adsorbed N2H4 on Rh(111) with preadsorbed NH at 4.0 per nm², cell cross-section 1.01 nm^2 by rev-vdW-DF2 => d(N_ads–Rh_surf), shortest 2.12 Å, nitrogen–hydrogen bond length in the adsorbate 1.03 Å, length of the N–N bond in the adsorbed state 1.46 Å